According to TPSS, Nb_{Zr} in ZrTiTa2N4 (space group Pmm2) (-1% biaxial strain in the (001) plane (indexed on the ordered cell), 1 in 4) has a density of states within about 0.4 eV of the Fermi level of 0.343 states/eV per atom.